We ran rev-vdW-DF2 on a single As dopant replacing a host atom 0.7 Å under the Ru(101̄0) surface (arsenic relaxes away from the ideal site) and found that its height of As above the clean surface's top atoms is 0.56 Å, its displacement of As from the lattice site is 1.24 Å, its distance from As to the nearest Ru is 2.56 Å, its Bader charge of As is -0.14 e and its largest displacement of a host atom is 0.05 Å.
We ran rev-vdW-DF2 on As in place of one N atom 2.4 Å below the N-terminated ε-TaN(10-11) surface and found that its height of As above the clean surface's top atoms is -2.28 Å, its displacement of As from the lattice site is 0.15 Å, its distance from As to the nearest Ta is 2.32 Å, its distance from As to the nearest N is 2.73 Å, its Bader charge of As is -0.86 e and its largest displacement of a host atom is 0.39 Å.
When As_Co in CoSi₂(111) (Si-terminated, site depth 0.7 Å) (arsenic relaxes away from the ideal site) is calculated with rev-vdW-DF2, the height of As above the clean surface's top atoms is 1.30 Å, the displacement of As from the lattice site is 1.99 Å, the distance from As to the nearest Si is 2.49 Å, the Bader charge of As is -0.42 e and the largest displacement of a host atom is 0.05 Å.
When As_Mo in MoSi₂(101̄1) (hexagonal, Si termination, site depth 4.6 Å) is calculated with rev-vdW-DF2, the height of As above the clean surface's top atoms is -4.25 Å, the displacement of As from the lattice site is 0.60 Å, the distance from As to the nearest Si is 2.49 Å, the distance from As to the nearest Mo is 2.74 Å, the Bader charge of As is -0.40 e and the largest displacement of a host atom is 0.36 Å.
We ran rev-vdW-DF2 on As_Nb in NbSi₂(101̄2) (Si-terminated, site depth 0.7 Å) (arsenic relaxes away from the ideal site) and found that its height of As above the clean surface's top atoms is 0.89 Å, its displacement of As from the lattice site is 2.17 Å, its distance from As to the nearest Si is 2.42 Å, its distance from As to the nearest Nb is 2.80 Å, its Bader charge of As is -0.40 e and its largest displacement of a host atom is 0.83 Å.
We ran rev-vdW-DF2 on As_Ta in TaSi₂(101̄2) (Si-terminated, site depth 3.3 Å) (remark: metastable, as a structure with a displaced host atom lies lower) and found that its height of As above the clean surface's top atoms is -3.16 Å, its displacement of As from the lattice site is 0.70 Å, its distance from As to the nearest Si is 2.49 Å, its distance from As to the nearest Ta is 2.81 Å, its Bader charge of As is -0.54 e and its largest displacement of a host atom is 0.35 Å.
We ran rev-vdW-DF2 on As-doped stepped Mo(321) (one dopant atom on the Mo site 2.3 Å below the surface) and found that its height of As above the clean surface's top atoms is -2.38 Å, its displacement of As from the lattice site is 0.07 Å, its distance from As to the nearest Mo is 2.60 Å, its Bader charge of As is -0.57 e and its largest displacement of a host atom is 0.12 Å.
We ran rev-vdW-DF2 on a single As dopant replacing a host atom 5.2 Å under the Rh(110) surface and found that its height of As above the clean surface's top atoms is -5.22 Å, its displacement of As from the lattice site is 0.01 Å, its distance from As to the nearest Rh is 2.65 Å, its Bader charge of As is 0.22 e and its largest displacement of a host atom is 0.03 Å.
We ran rev-vdW-DF2 on As in place of one Si atom 1.6 Å below the Ni/Si-terminated NiSi(010) surface (axes b < a < c) (remark: metastable, as a structure with a displaced host atom lies lower) and found that its height of As above the clean surface's top atoms is -1.57 Å, its displacement of As from the lattice site is 0.07 Å, its distance from As to the nearest Ni is 2.29 Å, its distance from As to the nearest Si is 2.70 Å, its Bader charge of As is -0.03 e and its largest displacement of a host atom is 0.11 Å.
When a single As dopant replacing a host atom 3.8 Å under the Ir(100) surface is calculated with rev-vdW-DF2 (remark: the real surface reconstructs, unlike this one), the height of As above the clean surface's top atoms is -3.78 Å, the displacement of As from the lattice site is 0.01 Å, the distance from As to the nearest Ir is 2.73 Å, the Bader charge of As is 0.35 e and the largest displacement of a host atom is 0.04 Å.
We ran rev-vdW-DF2 on a single As dopant replacing a host atom 4.6 Å under the Pt(111) surface and found that its height of As above the clean surface's top atoms is -4.36 Å, its displacement of As from the lattice site is 0.22 Å, its distance from As to the nearest Pt is 2.63 Å, its Bader charge of As is 0.57 e and its largest displacement of a host atom is 0.04 Å.
When one substitutional arsenic atom on the titanium sublattice 2.8 Å beneath the Si/Ti-terminated (131) facet of TiSi₂ in the C54 structure (a < b < c setting, As relaxes off-site) is calculated with rev-vdW-DF2 (remark: metastable, as a structure with a displaced host atom lies lower), the height of As above the clean surface's top atoms is -1.55 Å, the displacement of As from the lattice site is 1.43 Å, the distance from As to the nearest Ti is 2.43 Å, the distance from As to the nearest Si is 2.45 Å, the Bader charge of As is -0.65 e and the largest displacement of a host atom is 1.11 Å.